When an ordered alloy with Ga on 1 of 8 In sites in InP (space group F-43m) (neutral In7GaP8 cell of symmetry F-43m, in tension along [111], other stresses relaxed) is calculated with RPBE, the true stress in tension at 1% strain is 1.00 GPa, the true stress in tension at 2.5% strain is 2.44 GPa, the true stress in tension at 5% strain is 4.68 GPa, the true stress in tension at 7.5% strain is 6.58 GPa, the true stress in tension at 10% strain is 8.13 GPa and the true stress in tension at 12.5% strain is 8.88 GPa.
We ran GGA-PBEsol on ceria (CeO2) (space group Fm-3m, No. 225) (fluorite structure, uniaxial tension along [100], all other stress components relaxed) (remark: past the first instability in r2SCAN) and found that its true stress in tension at 22.5% strain is 55.3 GPa, its true stress in tension at 25% strain is 59.5 GPa, its true stress in tension at 27.5% strain is 63.3 GPa, its true stress in tension at 30% strain is 66.6 GPa, its true stress in tension at 32.5% strain is 69.4 GPa and its true stress in tension at 35% strain is 71.6 GPa.
We ran RPBE on CdSe (space group P63mc) (wurtzite structure, in tension along [2-1-10], other stresses relaxed) and found that its true stress in tension at 1% strain is 0.40 GPa, its true stress in tension at 2.5% strain is 0.97 GPa, its true stress in tension at 5% strain is 1.86 GPa, its true stress in tension at 7.5% strain is 2.63 GPa, its true stress in tension at 10% strain is 3.29 GPa and its true stress in tension at 12.5% strain is 3.84 GPa.
When Ag3Sn (space group Pmmn, No. 59) (D0a with b < c < a, tensile loading in the [001] direction, remaining five stress components at zero) is calculated with GGA-PBEsol, the true stress in tension at 1% strain is 0.69 GPa, the true stress in tension at 2.5% strain is 1.70 GPa, the true stress in tension at 5% strain is 3.04 GPa, the true stress in tension at 7.5% strain is 3.90 GPa, the true stress in tension at 10% strain is 4.70 GPa and the true stress in tension at 11.2% strain is 5.05 GPa.
When an ordered alloy with Sc substituting for 1 of 16 Ru atoms in ruthenium (Ru) (space group P63/mmc, No. 194) (charge-neutral Ru15Sc cell with P-6m2 symmetry, under [0001] uniaxial tensile stress, remaining stresses zero) is calculated with r²SCAN (remark: run without spin, though a magnetic state lies lower at the highest stress), the true stress in tension at 15% strain is 30.9 GPa and the true stress in tension at 17.5% strain is 30.3 GPa.
When cobalt (Co) (space group P63/mmc, No. 194) (under [10-11] uniaxial tensile stress) is calculated with RPBE, the true stress in tension at 7.5% strain is 12.2 GPa.
When niobium trialuminide (NbAl3) (space group I4/mmm, No. 139) (D022 structure, uniaxial tension along [001] at a constant hydrostatic pressure of 4 GPa, all other stress components relaxed, stress and strain measured from the hydrostatic state) is calculated with RPBE (remark: past the first instability in r2SCAN), the true stress in tension at 32.5% strain is 31.4 GPa.
We ran GGA-PBEsol on iridium oxide (IrO2) (space group P42/mnm, No. 136) (rutile-type, tension parallel to [001] (other stress components fully relaxed)) (remark: past the first instability in r2SCAN) and found that its true stress in tension at 15% strain is 58.7 GPa, its true stress in tension at 17.5% strain is 59.2 GPa and its true stress in tension at 20% strain is 57.9 GPa.
When Si3N4 (space group P31c) (α-Si3N4-type structure, in tension along [10-10], other stresses relaxed) is calculated with r²SCAN, the true stress in tension at 1% strain is 3.68 GPa, the true stress in tension at 2.5% strain is 9.33 GPa, the true stress in tension at 5% strain is 18.7 GPa, the true stress in tension at 7.5% strain is 27.9 GPa, the true stress in tension at 10% strain is 36.6 GPa and the true stress in tension at 12.5% strain is 44.5 GPa.
We ran GGA-PBEsol on cobalt aluminide (CoAl) (space group Pm-3m, No. 221) (uniaxial tension along [111] superimposed on a constant hydrostatic pressure of 8 GPa, other stress components relaxed, stress and strain relative to the hydrostatic state) and found that its true stress in tension at 15% strain is 31.7 GPa, its true stress in tension at 17.5% strain is 33.1 GPa, its true stress in tension at 20% strain is 34.0 GPa, its true stress in tension at 22.5% strain is 34.6 GPa, its true stress in tension at 25% strain is 34.9 GPa and its true stress in tension at 27.5% strain is 34.8 GPa.
We ran r²SCAN on an ordered alloy with Mn substituting for 1 of 16 W atoms in tungsten (W) (space group Im-3m, No. 229) (W15Mn (Pm-3m), neutral cell, [100] uniaxial tension with lateral and shear stresses relaxed) and found that its true stress in tension at 15% strain is 29.4 GPa, its true stress in tension at 17.5% strain is 28.8 GPa and its true stress in tension at 20% strain is 25.8 GPa.
We ran GGA-PBEsol on tantalum trialuminide (TaAl3) (space group I4/mmm, No. 139) (D0₂₂, uniaxial deformation normal to (100) with the transverse lattice clamped) (remark: past the first instability in r2SCAN) and found that its true stress in tension at 18% strain is 27.8 GPa, its true stress in tension at 21% strain is 28.8 GPa, its true stress in tension at 24% strain is 29.2 GPa, its true stress in tension at 27% strain is 29.3 GPa, its true stress in tension at 30% strain is 28.9 GPa and its true stress in tension at 33% strain is 27.8 GPa.
When tungsten carbide (WC) (space group P-6m2, No. 187) (WC-type, [0001] tension under a constant hydrostatic pressure of 8 GPa, other stress components relaxed, stress and strain relative to the hydrostatic state) is calculated with GGA-PBEsol (remark: past the first instability in r2SCAN), the true stress in tension at 15% strain is 96.5 GPa, the true stress in tension at 17.5% strain is 104.6 GPa, the true stress in tension at 20% strain is 110.0 GPa, the true stress in tension at 22.5% strain is 113.2 GPa, the true stress in tension at 25% strain is 115.1 GPa and the true stress in tension at 27.5% strain is 116.4 GPa.
When vanadium nitride (VN) (space group Fm-3m, No. 225) (under [110] uniaxial tensile stress) is calculated with GGA-PBEsol (remark: in r2SCAN the structure is unstable, or nearly so, even before it's strained), the true stress in tension at 1% strain is 4.00 GPa, the true stress in tension at 2.5% strain is 9.36 GPa, the true stress in tension at 5% strain is 16.5 GPa, the true stress in tension at 7.5% strain is 20.4 GPa, the true stress in tension at 10% strain is 23.5 GPa and the true stress in tension at 12.5% strain is 28.7 GPa.
When trinickel silicide (Ni3Si) (space group Pm-3m, No. 221) (L1_2 structure, uniaxial tension along [110], all other stress components relaxed) is calculated with r²SCAN, the true stress in tension at 1% strain is 3.06 GPa and the true stress in tension at 2.5% strain is 6.98 GPa.
When trinickel aluminide (Ni3Al) (space group Pm-3m, No. 221) (L1_2 structure, uniaxial tension along [111], all other stress components relaxed) is calculated with GGA-PBEsol, the true stress in tension at 1% strain is 3.50 GPa, the true stress in tension at 2.5% strain is 8.29 GPa, the true stress in tension at 5% strain is 15.4 GPa, the true stress in tension at 7.5% strain is 21.2 GPa and the true stress in tension at 10% strain is 25.9 GPa.